Calculated properties

## tetragonal Ga₅InP₆ [P4̄m2], neutral antisite In on the P sublattice (site 1 of 3), 24-atom cell
r2SCAN meta-GGA results
remark: doubtful: the moment doesn't fit the electron count, so bands are partly filled on this k-mesh
total magnetic moment per cell: 0.500 μB
largest on-site spin moment: 0.097 μB

## tetragonal O₄OsRb₂(101) surface [I4̄2m], 15.2 Å film
DFT (PBEsol) results
computed smallest valence-to-conduction band gap at the same k-point: 1.285 eV

## W3CoNiAl3 [P-62c]
SevenNet-0 (machine-learned potential) results
GH: 19.18 GPa
Young's modulus (Voigt–Reuss–Hill average): 55.51 GPa
highest zone-center phonon frequency of the computed cell: 344.5 cm⁻¹
enthalpy of mixing ΔH_mix from the P6̄2m end members W₃Co₂Al₃ and W₃Ni₂Al₃: 2.399 meV per atom
Poisson's ratio (Hill): 0.447

## monoclinic AuNbS₃ [P2₁/m], isolated sheet, 1 layer
rVV10 results
energy of cleavage: 0.46 J m⁻²

## orthorhombic Mo₂V₃W₃(100) surface [Immm], 6.1 Å film
DFT (PBEsol) results
work function φ: 4.13 eV

## hexagonal Al₃CoTa₂ [P6₃/mmc]
HSE06 hybrid DFT results
average DOS within approximately ±0.4 eV of the Fermi level: 0.481 states/eV per atom

## trigonal BaBr₂ [P31m], neutral Ba vacancy defect (site 2 of 2), 27-atom cell, Br-rich
DFT (PBEsol) results
remark: doubtful
E_f: 1.23 eV

## tetragonal Ga₄MoVZr [I4̄m2]
vdW-DF-cx results
remark: doubtful: it includes the strain energy of another functional's geometry
enthalpy of mixing ΔH_mix from the I4/mmm end members ZrV₂Ga₄ and ZrMo₂Ga₄: -11.76 meV per atom